Simulation summary

When zinc-blende GaSb (F-43m) is calculated with r²SCAN, the hole effective mass (harmonic mean over directions) is 0.065 m₀. When it is measured, the hole mass is 0.39 m_e (weighted average).